We ran HSE06 on a Si dangling bond (backed by two Si and one O) with As in place of the Si near the interface of SiO2 on Si0.75Ge0.25(001) strained to Si (at a depth of 0.8 Å in the Si₀.₇₅Ge₀.₂₅ from interface 2) (remark: one site in one model; shallow levels aren't counted) and found that its charge state stable throughout the band gap of Si₀.₇₅Ge₀.₂₅ is 0.00 e.
When B on Si's site with added H near the interface of pseudomorphic Si0.75Ge0.25 on Si(001) (3.4 Å from interface 1 on the Si side) is calculated with r2SCAN (remark: one site in one model; shallow levels aren't counted), the charge state stable throughout the band gap of Si₀.₇₅Ge₀.₂₅ is 0.00 e.